- Li2TeO3 (Cmm2): PBE+D4 (remark: doubtful: it includes the strain energy of another functional's geometry) E_form -1.49 eV per atom
- WReS2Se2 (P-6m2): DFT (PBE) (remark: doubtful: it includes the strain energy of another functional's geometry) E_form -0.41 eV per atom
- MgZn3O4 (Amm2): SevenNet-l3i5 (machine-learned potential) E_form -1.72 eV per atom
- ordered Si0.5Sn0.5 (R3m): DFT (PBE) E_form 0.18 eV per atom
- ZrTaC2 (P4/mmm): PET-OMAD-S (machine-learned potential) E_form -0.85 eV per atom
- ordered Hf0.75Ti0.25S2 (P-4m2): DFT (PBE) E_form -1.20 eV per atom
- ZnPbO2 (P4mm): DFT-LDA E_form -1.19 eV per atom
- ZrNbN2 (P-3m1): PET-MAD-S 1.6 (machine-learned potential) E_form -1.55 eV per atom
- Ta2O5 (I4/mmm): DFT (PBE) E_form -2.73 eV per atom [observed: Ta2O5 (β): formation enthalpy -489 kcal/mol, or -3.029 eV/atom (powder, 298.15 K, combustion bomb calorimetry)]
- ZrWN2 (P-3m1): DFT (PBE) (remark: doubtful: it includes the strain energy of another functional's geometry) E_form -0.86 eV per atom
- MgSiO3 (C2/m): DFT-LDA E_form -3.18 eV per atom [observed: MgSiO3 (enstatite, Pbca): formation enthalpy -1550 kJ/mol (298 K)]
- ordered Ga0.5Al0.5N (P3m1): r2SCAN meta-GGA (remark: doubtful: it includes the strain energy of another functional's geometry) E_form -1.10 eV per atom
- MnCuTe2 (P4/mmm): DFT (PBEsol) E_form 0.04 eV per atom
- Ba2PSbO6 (Fm-3m): MACE-MPA-0 (machine-learned potential) E_form -2.18 eV per atom
- Mg3SbH3 (Pm-3m): DFT-LDA E_form 0.14 eV per atom
- IrCoCuAl (F-43m): r2SCAN meta-GGA (remark: doubtful: it includes the strain energy of another functional's geometry) E_form -0.27 eV per atom